DFT results

With DFT (LDA), we obtain for Al-doped rutile TiO₂ with 2 Al replacing Ti and 1 O vacancy per 16 formula units (lowest arrangement found, (101) film at +1% biaxial strain, space group P1, the ideal rutile cell's axes) (remark: the same calculation in PBEsol on the r2SCAN+rVV10 structure missed its lab check; the rutile cell can't hold a distortion that may lower it; for one orientation of the dopants) an optical permittivity along a of 6.20, an optical permittivity along b of 6.23 and an optical permittivity along c of 7.72.

With HSE06-D3(BJ)//r2SCAN+rVV10, we obtain for the reaction SiH2Cl* → SiH2* + Cl* (decomposition of an adsorbed fragment; the group's Cl moves to a surface Si atom that is three or more bonds from its site, and its Si atom bonds to a surface Si atom that is two bonds from its site) at the two atoms of one dimer (Si-SiH2Cl and Si-Cl) on otherwise clean silicon (001)-(2×1) surface (2.36 nm² cell) (remark: r2SCAN+rVV10 missed its lab check on barriers; a state with two lone dangling bonds may have a lower, spin-polarized form) an activation barrier of 0.65 eV and a reverse barrier of 1.21 eV.